DFT (PBEsol) gives Cd2SiGeO6 (R3) an energy of mixing from CdSiO3 and CdGeO3 in the R-3 structure of 4.944 meV/atom.